DFT-PBEsol gives the Sn_Cr^0 defect in Cr4SnSe8 (F-43m) (supercell size: 26 atoms) a density of states within about 0.4 eV of the Fermi level of 0.290 states/eV per atom, a spin polarisation near the Fermi level of 38.22 %, a net spin moment of the cell of 19.77 μB and a largest spin moment on one atom of 2.816 μB.

DFT-PBEsol predicts that SrBa2PbTe4 (P2/m) has a volume of 38.3 Å³ per atom.